Calculated properties

hybrid DFT (HSE06) gives Zr12Cu3Ni in #139 a DOS near E_F (about ±0.4 eV) of 0.683 states/eV per atom.
rVV10 predicts that Zr2NbReS8 in #44 (+0.75% [001] uniaxial strain) has a DOS near E_F (about ±0.4 eV) of 0.322 states/eV per atom, a strain energy of 0.414 meV/atom and a uniaxial tensile stress (negative in compression) of 0.893 GPa.
rev-vdW-DF2 predicts that CoNiCl6 in #166 (remark: doubtful: the average over energy may be far from the value at the Fermi level itself, and can even change the other way) has a DOS near E_F (about ±0.4 eV) of 0.548 states/eV per atom.
r²SCAN+SOC gives Nb10Pb7 in P-31m a DOS near E_F (about ±0.4 eV) of 0.601 states/eV per atom.
SCAN+rVV10 gives Cu4Sn2Te5S in #8 a DOS near E_F (about ±0.4 eV) of 0.568 states/eV per atom.
DFT-LDA predicts that Ba2CoCuN2 in Pmmm has a DOS near E_F (about ±0.4 eV) of 0.593 states/eV per atom and a highest spin moment of any atom of 0.000 μB.
optB88-vdW gives FeIr4 in #12 a DOS near E_F (about ±0.4 eV) of 0.999 states/eV per atom and a highest spin moment of any atom of 2.260 μB.
DFT (PBEsol) gives In2Rh in #140 a DOS near E_F (about ±0.4 eV) of 0.491 states/eV per atom.
r²SCAN+D3(BJ) predicts that Sn4SSe6Te in #156 has a DOS near E_F (about ±0.4 eV) of 0.133 states/eV per atom.
MS-B86bl predicts that Zr4NiPt3Ge4 in #6 (+3% [010] uniaxial strain) has a DOS near E_F (about ±0.4 eV) of 0.358 states/eV per atom.
WC predicts that Ba3SrFe2Se9 in #156 (at a pressure of 6 GPa) (remark: not the ground state) has a DOS near E_F (about ±0.4 eV) of 0.810 states/eV per atom, a spin polarisation near the Fermi level of -6.39 % and a highest spin moment of any atom of 2.288 μB.
DFT (r2SCAN) gives MnAu2Ga in #47 a DOS near E_F (about ±0.4 eV) of 0.370 states/eV per atom and a highest spin moment of any atom of 4.117 μB.
OFR2 predicts that TaTiNbW4Cr in #166 (R-3m-ordered, unlike-pair fraction 100%) has a DOS near E_F (about ±0.4 eV) of 0.880 states/eV per atom.
DFT (PBEsol) predicts that Zr6FeCd5 in Immm (on the lattice of Zr6FeZn5) has a DOS near E_F (about ±0.4 eV) of 0.651 states/eV per atom.
TM gives WNbSeTe3 in #156 (under +0.75% shear between [1-100] and [11-20]) a DOS near E_F (about ±0.4 eV) of 0.497 states/eV per atom.
HSEsol gives Al3Sb2As in #63 a DOS near E_F (about ±0.4 eV) of 0.250 states/eV per atom.